| Formula | System | Functional | Remark | Result |
|---|---|---|---|---|
| gas-phase dissociative ionization e⁻ + MoCl3(OiPr) → MoCl2(OiPr) + Cl⁺ + 2 e⁻ | - | PBE0-D3(BJ)//ωB97X-D3(BJ) | not checked against measurements | thermochemical threshold energy at 0 K 16.40 eV |
| CH3C(CH2)NC(CH3)NC(CH3)CH3(ads) → CH3C(CH2)NC(CH3)NC(CH2)CH3(ads) + H(ads) on Ni-terminated δ-Ni2Si(100) (axes b < a < c) | - | r²SCAN+rVV10//rev-vdW-DF2 | not checked against measurements | reaction energy (each species adsorbed separately) -0.30 eV |
| zinc-blende GeSi | substitutional vanadium on the germanium site, atoms exchanged with reservoirs of the pure elements | r²SCAN with HSE06 band edges | not checked against measurements | formation energy with Fermi level in mid gap 2.10 eV; most stable charge with Fermi level in mid gap -1 e |
| reaction Rh(acac)(CO)2(g) + 49/4 O3(g) → Rh(s) + 7 CO2(g) + 5/4 H2(g) + 49/4 O2(g) + 9/4 H2O(g) | acac: acetylacetonate | rev-vdW-DF2 | this method missed its lab check, putting depositions too far uphill | electronic reaction energy -41.64 eV; reaction free energy with each gas at 1 bar (200 °C) -47.85 eV; reaction free energy with each gas at 1 bar (300 °C) -49.14 eV; reaction free energy with each gas at 1 bar (400 °C) -50.39 eV |